First-principles data

[PBEsol ΔSCF on r2SCAN+rVV10 geometries] hydroxylated monoclinic HfO2 (-111) facet with 2.3 terminal OH and 2.3 μ-OH groups per nm², Hf atom (in C3H8HfN; bonded to N, and to 3 O of the surface) of the adsorbed product of the step O-H* + (O)2Hf(NEtMe)2* → (O)3Hf(NEtMe)* + HNEtMe (earlier: Hf(NEtMe)4 binds at O-H and loses NEtMe as HNEtMe, then the grafted group loses NEtMe as HNEtMe to another O-H), at a coverage of 0.76/nm² (remark: its lab check passed, but had no case like this; its calibration, in a metal, may not carry over; the product may have lower forms; less sure for a transition metal in a compound): Hf 4f7/2 BE (vs. E_vac of the adsorbate-free surface, one-point calibration to experiment) = 20.55 eV
[PBEsol ΔSCF on r2SCAN+rVV10 geometries] (101) surface of α-cristobalite SiO2 with a single-silanol density of 4.9 nm⁻², Hf atom (in Cl2HHfS; bonded to 2 Cl and S, and to 2 O of the surface) of the adsorbed product of the step O-HfCl3* + H2S → O-HfCl2(SH)* + HCl (earlier: HfCl4 binds at O-H and loses Cl as HCl), at a coverage of 0.61/nm² (remark: its lab check passed, but had no case like this; its calibration, in a metal, may not carry over; the product may have lower forms; less sure for a transition metal in a compound): Hf 4f7/2 BE (vs. E_vac of the adsorbate-free surface, one-point calibration to experiment) = 22.59 eV